DFT results

When a 2D slab of monoclinic ordered GeS0.25Se0.75 (P21/m, monoclinic) (1L) is calculated with LDA, the ionization potential (IP) is 4.99 eV.
When the (010) surface of B3PAsSb (Cm) (8.5 Å film) is calculated with PBEsol, the ionization potential (IP) is 5.28 eV.
We ran PBEsol on the (11-20) surface of BaNiF6 (R-3m) (7.3 Å film) and found that its ionization potential (IP) is 8.43 eV.
We ran sX-LDA on a (10-10) slab of trigonal potassium bismuth sulfide (P-3m1, trigonal) (7.0 Å thick film) and found that its ionization potential (IP) is 5.75 eV.
We ran HSE06+D3 on a 2D slab of monoclinic Hf3ZrS2Se6 (Pm, monoclinic) (2 ML) and found that its ionization potential (IP) is 6.24 eV.
We ran HISS on a (001) slab of monoclinic Gd2SCl4 (C2/c, monoclinic) (3.4 Å thick film) and found that its ionization potential (IP) is 6.74 eV.
When the (11-20) surface of Ga2Al2P3As (P3m1) (9.7 Å film) is calculated with TASK, the ionization potential (IP) is 5.83 eV.
When the (001) surface of CaYAgS3 (P21/m) (8.8 Å film) is calculated with r²SCAN+SOC, the ionization potential (IP) is 5.32 eV.